Computed values

carbon-depositing step CH2C* → CH2* + C* on silicon-terminated NiSi2(111) by optB88-vdW//rev-vdW-DF2 (remark: the same calculation in rev-vdW-DF2 missed its lab check; the surface itself rearranges; a much lower path may exist) => activation energy from the adsorbed reactant 2.49 eV
the reaction Ru(Me-amd)2(CO)2* → Ru(Me-amd)(CO)2* + Me-amd* on Ru(0001), Me-amd: N,N'-dimethylacetamidinate by optB88-vdW//rev-vdW-DF2 (remark: the same calculation in rev-vdW-DF2 missed its lab check; DFT didn't follow the whole path) => activation energy from the adsorbed reactant 0.16 eV, TS energy vs. gas-phase reactant -3.34 eV
bare Mo(110), ordered monolayer of the thiol C11H24OS (R-SH → RS* + ½ H2, R = 11-hydroxyundecyl) by optB88-vdW on rev-vdW-DF2 geometries (remark: this kind of calculation missed its lab check) => energetically most favorable coverage on a per-molecule basis (out of 3.58, 4.09 and 4.77) 3.58 molecules/nm²
(101) face of alpha-cristobalite SiO2 carrying 4.9 hydroxyls per square nanometre as single silanols, C atom (in C3H7ClSi; bonded to 2 H, C and Si) of the adsorbed product of the step O-Si(nPr)Cl2* + H → O-Si(nPr)Cl* + HCl (earlier: Si(nPr)Cl3 binds at O-H and loses Cl as HCl), 0.61 nm⁻² coverage by r²SCAN ΔSCF on r²SCAN+rVV10 geometries (remark: not checked against measurements; the product may have lower forms) => core-level C 1s binding-energy shift (relative to C bonded to 2 H, C and Si in gaseous Si(nPr)Cl3) -0.67 eV, initial-state part of the C 1s shift (relative to C bonded to 2 H, C and Si in gaseous Si(nPr)Cl3) 0.02 eV, final-state (screening) part of the C 1s shift (relative to C bonded to 2 H, C and Si in gaseous Si(nPr)Cl3) -0.69 eV
amorphous indium zinc oxide with an atomic In:Zn ratio of 5:1, In atom (bonded to 6 O; 3.72 Å from the defect) at interstitial H (charge -1; as H on metal; nearest metals In at 1.9 Å, In at 1.9 Å, Zn at 2.8 Å, Zn at 2.9 Å and In at 3.1 Å) by r2SCAN meta-GGA (remark: not checked against measurements; a learned potential made the glass; usually not the lowest form at this charge; includes a lasting rearrangement of the glass; without the cell's charged background, about 0.2 eV higher per unit of positive charge; with the core hole its sign may differ) => In 1s XPS binding energy shift (initial-state approximation) referenced to the mean of all In sites in the defect-free film 0.08 eV, ΔE_B(In 1s, initial state) with respect to the same site in the defect-free cell 0.18 eV
amorphous In-Ga-Zn oxide (In:Ga:Zn = 5:1:6), Zn atom (bonded to 4 O; 3.35 Å from the defect) at an O vacancy (charge +2; the missing O was bonded to 3 In; nearest metals In at 2.3 Å, In at 2.5 Å, In at 3.0 Å, In at 3.2 Å and In at 3.3 Å) by r2SCAN meta-GGA (remark: not checked against measurements; a learned potential made the glass; includes a lasting rearrangement of the glass; without the cell's charged background, about 0.2 eV higher per unit of positive charge; with the core hole its sign may differ) => Zn 1s XPS binding energy shift (initial-state approximation) referenced to the mean of all Zn sites in the defect-free film 0.20 eV, ΔE_B(Zn 1s, initial state) with respect to the same site in the defect-free cell 0.02 eV
polar orthorhombic (Pca21) HfO2 with Al on 6.25% of the cation sites and compensating vacancies on 1.56% of the O sites, (001) film at -2% biaxial strain, one quasi-random Hf30Al2O63 cell by r²SCAN+rVV10 => density 10.429 g/cm³, ω_eff of the polar phonons 308 cm⁻¹
gas-phase DI process e⁻ + Al(SiCl3)Cl2 → 2e⁻ + AlCl2⁺ + SiCl3 by B2GP-PLYP-D3(BJ)//ωB97X-D3(BJ) (remark: not checked against measurements) => thermodynamic threshold energy at 0 K 10.80 eV